DFT results

formula & symmetry & case & method & remark & result \\
\hline
Zr$_{3}$Ti$_{5}$Cd$_{4}$Au$_{4}$ & Pm & - & DFT (PBEsol) & - & mean density of states in a window of roughly ±0.4 eV centred on E$_{F}$ 0.733 states/eV per atom; energy relative to the composition-weighted average of Ti$_{2}$CdAu and Zr$_{2}$CdAu in their P21/m forms 14.69 meV atom⁻¹ \\
Rh$_{2}$In$_{9}$ & P2$_{1}$/c & - & r2SCAN meta-GGA & - & mean density of states in a window of roughly ±0.4 eV centred on E$_{F}$ 0.290 states/eV per atom \\
Nb$_{3}$Ru & Fm$\bar{3}$m & - & HSE06 hybrid DFT & - & mean density of states in a window of roughly ±0.4 eV centred on E$_{F}$ 0.538 states/eV per atom \\
Ti3NbMn4 & Pmmm & Cd substituting for Mn (next to 4 Nb and 4 Ti), 25% Cd & DFT (PBEsol) & doubtful: the average over energy may be far from the value at the Fermi level itself, and can even change the other way & mean density of states in a window of roughly ±0.4 eV centred on E$_{F}$ 0.874 states/eV per atom \\
In$_{8}$N$_{3}$As$_{5}$ & I$\bar{4}$m2 & selenium incorporated on the arsenic sublattice (site 1 of 2), 1/10 substitution & r2SCAN meta-GGA & - & mean density of states in a window of roughly ±0.4 eV centred on E$_{F}$ 0.095 states/eV per atom \\
Nb$_{3}$Ru$_{5}$B$_{2}$ & P4/mbm & - & DFT (PBEsol) & - & mean density of states in a window of roughly ±0.4 eV centred on E$_{F}$ 0.314 states/eV per atom \\
Ta2MoAlN2 & P21/m & neutral Mo vacancy, 24-atom cell & r2SCAN meta-GGA & - & mean density of states in a window of roughly ±0.4 eV centred on E$_{F}$ 0.307 states/eV per atom \\
Sc$_{4}$GaN$_{3}$ & P6$_{3}$/mmc & tungsten incorporated on the scandium sublattice (3-fold site), with 12.5% tungsten & HISS+SOC & - & mean density of states in a window of roughly ±0.4 eV centred on E$_{F}$ 0.226 states/eV per atom \\